Computed values

Q: What does r2SCAN + SOC give for BaIn2O4 [P21/c]?
A: The carrier concentration n = p in the undoped material at 900 K is 9.4e+14 cm⁻³.